First-principles data

At the r²SCAN level, orthorhombic NdPS in Pnma, No. 62 shows an E_f of -1.81 eV per atom.

According to r²SCAN, hexagonal Ca3GaN3 in P63/m, No. 176 has an E_f of -0.96 eV per atom.

At the r²SCAN level, cubic KTlZn2F6 in Fm-3m, No. 225 shows a magnetic moment of 0.00 μB/atom.

At the r²SCAN level, monoclinic La2Ni8In2H in C2/m, No. 12 (no spin) shows a V/N of 14.9 A^3/atom.

According to r²SCAN, hexagonal La2NiGa3 in P6/mmm, No. 191 has a computed Eg of 0.00 eV.

At the r²SCAN level, monoclinic Ca2RhSi2 in C2/m, No. 12 shows a V/N of 20.5 A^3/atom.

According to r²SCAN+rVV10, the (100) tetragonal LiGaSnO4 surface in P4122, No. 91 (atoms: as cut) has a depth of the valence band maximum below the vacuum level in semilocal DFT of 8.40 eV and a semilocal EA of 5.37 eV.

At the VASP (PBEsol with hybrid band edges) level, CuGaO2, doped with 10^18.5 cm⁻³ Li, grown at 970 °C with anion share 0.54 and copper share 1 shows a log10 of the compensating charge density in cm⁻³ of 17.93.

According to r²SCAN, H at an interstitial site in rhombohedral Rh7Ga8 in R-3m, No. 166 has a binding energy Eb of one inserted H atom of -0.51 eV, a relaxation volume of one H interstitial of 2.7 Å3 and a change in total magnetic moment of the cell on adding one H atom of 0.00 μ_B.

According to r²SCAN+U, monoclinic LaNiF7 in P21, No. 4 has a V/N of 14.1 A^3/atom.

According to r²SCAN, tetragonal NpO3 in I4/mcm, No. 140 has a density of 6.92 g/cm³, a formation energy ΔEcp relative to the most competing phases of 33 meV/atom and a cohesive energy per atom of 6.16 eV per atom.

According to GGA-PBE, the (201) tetragonal La2Cu2In surface in P4/mbm, No. 127 has a non-dissociative adsorption energy of CH4 calculated with the PBE functional of -0.11 eV and a PBE energy of CH4 fragments co-adsorbed on neighbouring sites of 0.35 eV.